Simulation summary

Formula	Symmetry	Case	Theory	Remark	Result
the reaction 8/3 CoAl(s) + Co(tmeda)Cl2(g) → 2 AlN(s) + 11/3 Co(s) + 2 C(s) + 1/3 [AlCl3]2(g) + 4 CH4(g)	-	tmeda: tetramethylethylenediamine	RPBE//rev-vdW-DF2	this method missed its lab check, putting depositions too far uphill	ΔEel for the reaction -6.58 eV; ΔrG at 200 °C, pi = 1 bar for every gas -9.08 eV; ΔrG at 300 °C, pi = 1 bar for every gas -9.51 eV; ΔrG at 400 °C, pi = 1 bar for every gas -9.94 eV
shorted metal-ferroelectric-metal structure of Pca2_1 Hf0.5Zr0.5O2(001) with W(110) as top and bottom electrodes	-	8 cation planes thick, ordered alloy, bcc W strained to fit the film, abrupt single-domain model, polarization counted from cubic fluorite, polarized from bottom to top, with one added O atom in the bottom electrode, one per 79 Å², neutral cell	r2SCAN+rVV10	not checked against measurements; the added atom left the layer that it was put in	nearest-neighbour W distance of the extra O after relaxation 1.97 Å; distance from the added O to the nearest O (after relaxation) 2.42 Å
the reaction Ni(Me-amd)2* → Ni(CH3NC(CH3)NCH2)(Me-amd)* + H* on Ni/Si-terminated NiSi(010) (axes b < a < c)	-	Me-amd: N,N'-dimethylacetamidinate	harmonic transition-state theory on r2SCAN+rVV10//rev-vdW-DF2	the same calculation in rev-vdW-DF2 missed its lab check on barriers; the surface itself rearranges; the barrier may be too low, as DFT didn't follow the whole path	lg(k_fwd/s⁻¹) at 200 °C 2.2; lg(k_fwd/s⁻¹) at 300 °C 4.1; lg(k_fwd/s⁻¹) at 400 °C 5.5; log10 of the backward rate constant in site⁻¹ s⁻¹ at 300 °C and unit coverages -0.6; log10 of the reactive uptake coefficient per gas-surface collision at T = 300 °C 0.0
gaseous SbCl3(OH2)	-	name: aquatrichloroantimony	binary-encounter-Bethe (BEB) theory on G0W0 levels//ωB97X-D3(BJ)	not checked against measurements	total electron impact ionisation cross-section at 12 eV 0.381 Å²; total electron impact ionisation cross-section at 15 eV 2.69 Å²; total electron impact ionisation cross-section at 20 eV 6.82 Å²; total electron impact ionisation cross-section at 30 eV 12.3 Å²; total electron impact ionisation cross-section at 50 eV 16.5 Å²; total electron impact ionisation cross-section at 70 eV 17.1 Å²
SiO2(101) (α-cristobalite, OSiMe3: 2.4 nm⁻², OH: 2.4 nm⁻²)	-	C atom (in a molecule with no bond to the surface; bonded to 2 H and 2 C) of intact adsorbed Si(nPr)(OMe)3, adsorption density 0.61 nm⁻²	r2SCAN on r2SCAN+rVV10 geometries	one of several forms of this termination	Bader charge on C in the ground state 0.06 e; net Bader charge of the core-ionized carbon atom, core-hole charge included -1.07 e; ΔN_Bader of the adsorbate (core-hole state minus ground state, overestimates charge transfer) 0.05
cubic Y2O3	Ia-3	interstitial Mn, in the lowest form on its migration path	HSE06	depends on the cell's size; a rival form or path lies close; the supercell may bias an open shell's anisotropy; not checked against measurements	lowest principal value of the elastic dipole tensor for q = +3, EF = E_VBM (positive = expansive) 8.5 eV; intermediate principal double-force moment of the defect (elastic dipole, positive = expansive), charge +3, Fermi level at the top of the valence band 14.2 eV; largest principal value of the elastic dipole tensor in charge state +3 with the Fermi level at the VBM (positive for lattice expansion) 16.1 eV
tantalum mononitride	Fm-3m	self-supporting film (orientation (100), thickness 1.76 nm), conduction along [001] at 300 K, 8 atomic planes thick	r²SCAN	not checked against measurements	conductance per unit width in the ballistic limit 22.4 G₀/nm; ballistic conductance per unit area 0.985 ×10¹⁵ S/m²; ballistic conductance per unit area normalised by its bulk value 0.663; σ/σ_bulk in the constant relaxation time approximation with τ = τ_bulk 0.520
RuTi	Pm-3m	Zr replacing Ti, chemical-potential range limited by precipitation of the pure elements or by vacancies forming spontaneously, without other compounds as competing phases	RPBE on r2SCAN geometries	not checked against measurements	solution energy of Zr under Ru-rich conditions, relative to bulk Zr -0.97 eV; solution energy of Zr under Ti-rich conditions, relative to bulk Zr 0.51 eV
cubic scandium(III) oxide	Ia-3	H at an interstitial site complexed with a Sc vacancy, charge 0, C1 symmetry, local vibrational mode: the highest of 4, mainly a stretch of O-H	RPBE at r2SCAN's lattice	rough, as the stretch pulls hard on its neighbours	harmonic frequency ω 3306 1/cm
BCl3 on Rh(100)	-	-	rev-vdW-DF2	-	shortest Cl-Rh distance (adsorbate Cl, surface Rh) 2.46 Å; shortest B-Rh distance (adsorbate B, surface Rh) 2.21 Å; longest chlorine-boron bond length in the adsorbate 1.92 Å
the gas-phase insertion Ta(CH3)3Cl2 + GeH2 → Ta(GeH2CH3)(CH3)2Cl2	-	-	transition-state theory with Eckart tunneling on CCSD(T)//ωB97X-D3(BJ)	the same calculation in ωB97M-V missed its lab check on rates; part of the path wasn't followed, so the barrier may be higher; overstated, as the saddle lies below the reactants; may be far slower at low pressure; its basis overbinds saddles with such heavy atoms, so the barrier is probably too low	common logarithm of the high-pressure limiting rate coefficient in cm³ molecule⁻¹ s⁻¹ at 100 °C -12.3; common logarithm of the high-pressure limiting rate coefficient in cm³ molecule⁻¹ s⁻¹ at 200 °C -12.6; common logarithm of the high-pressure limiting rate coefficient in cm³ molecule⁻¹ s⁻¹ at 300 °C -12.7; common logarithm of the high-pressure limiting rate coefficient in cm³ molecule⁻¹ s⁻¹ at 400 °C -12.8
otherwise bare Si(001)-2×1 with a single-atomic-layer Ge termination	-	reaction B(C2H5)2* → BC2H5* + H* + C2H4(g) (β-hydride elimination; the group's β H atom goes to a surface Ge atom that is three or more bonds from its site) at the two atoms of one dimer (Ge-B(C2H5)2 and Ge-H), in-plane supercell area 2.36 nm²	rev-vdW-DF2//r2SCAN+rVV10	not checked against measurements; a spin crossing wasn't calculated; the saddle covers only part of the step	E_act 1.79 eV; reverse barrier from the adsorbed products 0.19 eV; maximum uphill energy along the full pathway through desorption, from any state to any later one 2.29 eV
monoclinic (P21/c) Hf0.5Zr0.5O2 with Gd on 6.25% of the cation sites and compensating vacancies on 1.56% of the O sites	-	clamped to the polar phase's (001) plane at +2% biaxial strain, in its own lowest orientation, one quasi-random Hf15Zr15Gd2O63 cell	HSE06 on r2SCAN+rVV10 geometries	not checked against measurements	energy referenced to the polar Pca21 film -84.6 meV per formula unit
As2Se3 in non-crystalline form	-	reaction As-Se + H2 → As-H + H-Se of one molecule with one As-Se bond, for one representative 2.42 Å As–Se bond, attacked As coordinated by 3 Se, leaving Se by 2 As, As–Se–As angle 91°	transition-state theory on r2SCAN+rVV10	not checked against measurements; a learned potential made the glass; the attacked bond doesn't fully break; no tunnelling or back reaction	decadic logarithm of the kinetic prefactor in s⁻¹ with the zero-point vibrational term at 25 °C 13.1; log10 of the reaction rate constant k in s⁻¹ at 400 °C, starting from the molecular precursor state beside the bond -0.4; base-10 logarithm of the per-bond reaction rate in s⁻¹ under equilibrium with the gas phase (p = 1 bar, T = 400 °C) -5.9; decadic logarithm of the kinetic prefactor in s⁻¹ with the zero-point vibrational term at 400 °C 12.1; log10 of the reaction rate constant k in s⁻¹ at 900 °C, starting from the molecular precursor state beside the bond 4.5; base-10 logarithm of the per-bond reaction rate in s⁻¹ under equilibrium with the gas phase (p = 1 bar, T = 900 °C) -0.4
In-Ga-Zn oxide (amorphous, 1:1:4 metal atomic ratio)	-	Zn atom (bonded to 4 O; to 5 O without the defect; 2.70 Å from the defect) at interstitial H (charge -1; as a hydroxyl; nearest metals Zn at 2.3 Å, Zn at 2.7 Å, Zn at 2.7 Å, Ga at 2.8 Å and In at 2.8 Å)	HSE06 on r2SCAN geometries	such values missed their lab check; a learned potential made the glass; metals trap two of the electrons, and in HSE06 such forms are almost never as stable as charge +1; includes a lasting rearrangement of the glass	⁶⁷Zn C_Q 24.6 MHz
amorphous In-Zn oxide (In:Zn = 2:1)	-	O atom (bonded to 3 In and 1 Zn; 3.43 Å from the defect) at an O vacancy holding one H (charge +1; as H on metal; the missing O was bonded to 2 In and 2 Zn; nearest metals Zn at 1.8 Å, Zn at 2.0 Å, In at 2.1 Å, In at 3.0 Å and In at 3.7 Å)	HSE06 on r2SCAN geometries	such values missed their lab check; a learned potential made the glass; includes a lasting rearrangement of the glass	¹⁷O C_Q 1.02 MHz
clean W(110) surface	-	S atom (bonded to H and C, and to 2 W of the surface) of intact adsorbed BuSH, adsorption density 0.88 nm⁻²	r2SCAN on r2SCAN+rVV10 geometries	at best metastable, as a reacted form is lower	Bader charge on S in the ground state -0.26 e; net Bader charge of the core-ionized sulfur atom, core-hole charge included -0.40 e; ΔN_Bader of the adsorbate (core-hole state minus ground state, overestimates charge transfer) 0.76
hexagonal 2H-MoS2 (P63/mmc) with S sites 2.08% occupied by Cl (7.7×10²⁰ dopants/cm³)	-	bulk layered crystal, periodic neutral dopants, undoped r2SCAN+rVV10 lattice, site symmetry m, no SOC	LAK on r2SCAN+rVV10 geometries	not checked against measurements; another form is close in energy, and other methods may prefer it; one dopant per cell can't show mixed charge states	no. of free carriers per dopant (host conduction or valence band) 0.00
In-Ga-Zn oxide (amorphous, 1:4:1 metal atomic ratio)	-	O atom (bonded to 3 Ga; 3.39 Å from the defect) at interstitial H (charge -1; as a hydroxyl; nearest metals Ga at 2.4 Å, Zn at 2.4 Å, Ga at 2.5 Å, Ga at 2.5 Å and In at 2.8 Å)	HSE06 on r2SCAN geometries	such values missed their lab check; a learned potential made the glass; metals trap two of the electrons, and in HSE06 such forms are almost never as stable as charge +1	¹⁷O C_Q 5.28 MHz
dissociation of adsorbed NH3 into adsorbed NH2 and H on Cl-precovered Mo(321) (7.2 Cl atoms per nm²)	-	slab cell with a surface area of 1.11 nm²	harmonic transition-state theory on r2SCAN+rVV10//rev-vdW-DF2	the same calculation in rev-vdW-DF2 missed its lab check on clean surfaces' barriers; any barrier to entering the layer is left out	log10(sr) at 300 °C, with sr the reactive sticking coefficient without blocking by the layer -0.5
clean GaAs(111)B-2×2	-	neutral S atom on As's site, 1.66 nm² cell	rev-vdW-DF2//r2SCAN+rVV10	r2SCAN+rVV10 missed its lab check	segregation energy from the fifth atomic layer to a threefold top-layer site (negative if favourable) -0.39 eV
(Mg, Si) co-doped layered hexagonal AlN with 16.7% Mg and 16.7% Si on the cation sites, layers held flat	-	in-plane lattice fixed to that of wurtzite (0001) at +3% biaxial strain, one Al32Mg8Si8N48 special quasirandom structure	r²SCAN	not checked against measurements	a-axis lattice constant 3.214 Å; cell parameter c 4.273 Å
the reaction SiI2OH* → SiI2* + OH* on Si-terminated Mo5Si3(110)	-	-	RPBE//rev-vdW-DF2	-	reaction barrier measured from the adsorbed reactant 0.41 eV
C diffusion along the coincidence interface of Ir(111) with Ta-terminated WC-type TaN(0001)	-	matched at 16:13 surface cells, rotated by 13.9°, TaN strained by 2.7% and 2.7%	RPBE	the same calculation in r2SCAN missed its lab check; an idealized interface	E(substitutional C) − E(most stable C state there) 1.77 eV; energy of the C interstitial relative to the lowest-energy C configuration there 0.00 eV
reaction Cu(hfac)(cod)* → Cu(cyclo[CH2CH2CHCHCH2CHCHCH])(hfac)* + H* on Al-terminated θ-CuAl2(001) precovered with 1.6 hfac per nm²	-	1.83 nm² cell, cod: 1,5-cyclooctadiene, hfac: hexafluoroacetylacetonate	harmonic transition-state theory on RPBE//rev-vdW-DF2	the surface itself rearranges; the layer rearranges into a higher form than its reference, and a lower one may exist; an adsorbed state may be short-lived; it may split as it lands; the barrier may be far too high, as the path may not begin at the reactant's lowest pose; the barrier may be too low, as DFT didn't follow the whole path; may be too fast, as any rise to the separated fragments isn't counted; the reactant is unbound in this method, so this means little	lg(k_fwd/s⁻¹) at 200 °C -2.2; lg(k_fwd/s⁻¹) at 300 °C 0.6; lg(k_fwd/s⁻¹) at 400 °C 2.6
Zr4Al3	P6/mmm	O at a vacancy of Al near Al on Zr's site, substituting one 2d Zr atom	RPBE	not checked against measurements	formation energy relative to that of interstitial O next to a vacancy of Zr, vacancy on the 2d Zr site -0.42 eV
reaction IrCp(CO)2* → IrCp(CO)* + CO* on Ir(211) precovered with 5.5 H per nm²	-	slab cell with a surface area of 1.82 nm²	harmonic transition-state theory on RPBE//rev-vdW-DF2	an adsorbate's ring lies on the surface, and has nearly left its metal; may be too fast, as any rise to the separated fragments isn't counted	lg(k_fwd/s⁻¹) at 200 °C 12.9; lg(k_fwd/s⁻¹) at 300 °C 13.0; lg(k_fwd/s⁻¹) at 400 °C 13.0
antiferrodistortive strontium titanium oxide	-	Mn replacing Ti, charge 0, spin 3/2, about C1 symmetry, nucleus: Ti with 6 O at 1.87 to 2.04 Å, 3.87 Å from the atom with the most spin, mean of 3 alike	PBEsol on HSE06 geometries	not checked against measurements; some of the distortion may be the host's own; its structure isn't quite that of the measured centre	CQ(⁴⁷Ti) 11.6 MHz
gaseous As(NEtMe)2(OH)	-	name: bis(ethylmethylamino)(hydroxy)arsine	binary-encounter-Bethe (BEB) theory on G0W0 levels//ωB97X-D3(BJ)	not checked against measurements	total electron impact ionisation cross-section at 10 eV 0.510 Å²; total electron impact ionisation cross-section at 12 eV 1.40 Å²; total electron impact ionisation cross-section at 15 eV 4.09 Å²; total electron impact ionisation cross-section at 20 eV 10.3 Å²; total electron impact ionisation cross-section at 30 eV 19.5 Å²; total electron impact ionisation cross-section at 50 eV 27.1 Å²
N2O* decomposition to N2* and O* on the (0001) face of ruthenium carrying 2.5 acetylacetonate groups per square nanometer	-	1.59 nm² cell, acac: acetylacetonate	optB88-vdW//rev-vdW-DF2	not checked against measurements	ΔrE for separately adsorbed species -2.74 eV
am-Ga2O3	-	O atom (bonded to 3 Ga; 2.59 Å from the defect) at interstitial H (charge +1; as a hydroxyl; nearest metals Ga at 2.5 Å, Ga at 2.5 Å, Ga at 2.7 Å, Ga at 2.9 Å and Ga at 3.1 Å)	HSE06 on r2SCAN geometries	such values missed their lab check; a learned potential made the glass	¹⁷O C_Q 5.43 MHz
rock salt GaN with Li on 4.17% of the cation sites and Nb on 4.17% of the cation sites	-	stress-free, one quasi-random Ga44Li2Nb2N48 cell	r2SCAN+rVV10	-	ECN of N 5.9; mean bond length of nitrogen atoms 2.106 Å